Calculated properties

Cu<sub>2</sub>CdPbS<sub>2</sub>Se<sub>2</sub> in C2, +2.4% shear strain between [010] and [100]; r2SCAN meta-GGA; computed VBM–CBM gap 0.00 eV
Na<sub>6</sub>OSe<sub>2</sub> in P-3m1, on the lattice of Na6OTe2; PBEsol+D3(BJ); computed VBM–CBM gap 1.03 eV